When Si at the bcc Mo Σ19 (116)[1-10] symmetric tilt boundary (one solute atom per 0.61 nm²) is calculated with r²SCAN (remark: this method missed its lab check), the solute binding energy at the most stable site relative to a substitutional site in bulk Mo, negative if bound is -1.62 eV.